Calculated properties

* amorphous InGaZnO4 surface carrying 6.9 × 10¹⁴ OH/cm², loss peak (mostly the N-H stretch of hydrogen-bonded NH bonded to C and Si) in the infrared difference spectrum (after less before, reacting groups only, field normal to the surface, 20 cm-1 line width) of the step O-H* + O-SiH2(NHtBu)* → (O)2SiH2* + tBuNH2 (earlier: SiH2(NHtBu)2 binds at O-H and loses NHtBu as tBuNH2), supercell cross-section 1.2 nm²: r²SCAN+rVV10 (remark: not checked against measurements; one small patch, and a learned potential made the glass; the product may have lower forms) IR intensity loss per cell (equivalent single line of the same peak height) 82 km/mol
* β-Si3N4(0001) with 6.0 NH2 and 6.0 NH per nm², loss peak (mostly the N-H stretch of hydrogen-bonded NH2 bonded to Hf and Si) in the infrared difference spectrum (after less before, reacting groups only, field normal to the surface, 20 cm-1 line width) of the step N-HfCl3* + NH3 → N-HfCl2(NH2)* + HCl (earlier: HfCl4 binds at N-H and loses Cl as HCl), 1.5 nm² cell: r²SCAN+rVV10 (remark: not checked against measurements; the product may have lower forms) IR intensity loss per cell (equivalent single line of the same peak height) 30 km/mol
* α-cristobalite SiO2(101) with 4.9 single silanols per nm², loss peak (mostly the O-H stretch of OH bonded to Hf; the lower in wavenumber of 2 such) in the infrared difference spectrum (after less before, reacting groups only, field normal to the surface, 20 cm-1 line width) of the step Hf-O-H* + SiMe3(NMe2) → Hf-O-SiMe3* + HNMe2 (earlier: HfCl4 binds at O-H and loses Cl as HCl, then H2O replaces the grafted group's Cl with OH, releasing HCl (three times)), 1.6 nm² cell: r²SCAN+rVV10 (remark: not checked against measurements; the product may have lower forms) IR intensity loss per cell (equivalent single line of the same peak height) 7.9 km/mol
* bare Mo(110), loss peak (mostly the symmetric C-H stretch of CH3 bonded to O) in the infrared difference spectrum (after less before, reacting groups only, field normal to the surface, 20 cm-1 line width) of the step OMe* → H2C=O* + H* (earlier: OMe is adsorbed alone), 1.1 nm² cell: r²SCAN+rVV10 (remark: not checked against measurements; the product may have lower forms) IR intensity loss per cell (equivalent single line of the same peak height) 18 km/mol
* bare Ru(0001), loss peak (mostly the C-H stretch of CH3 bonded to Ru and Si) in the infrared difference spectrum (after less before, reacting groups only, field normal to the surface, 20 cm-1 line width) of the step Cl* + SiMe3* → SiMe3Cl (earlier: SiMe3Cl dissociates at its bond to Cl), 1.0 nm² cell: r²SCAN+rVV10 (remark: not checked against measurements; the product may have lower forms) IR intensity loss per cell (equivalent single line of the same peak height) 5.0 km/mol
* (2×1)-reconstructed Si(100) surface with each dimer atom capped by a single H, loss peak (mostly the Si-H stretch of SiH bonded to three Si) in the infrared difference spectrum (after less before, reacting groups only, field normal to the surface, 20 cm-1 line width) of the step Si-H* + MoOCl4 → Si-MoOCl3* + HCl, supercell cross-section 1.2 nm²: r²SCAN+rVV10 (remark: not checked against measurements; the product may have lower forms) IR intensity loss per cell (equivalent single line of the same peak height) 87 km/mol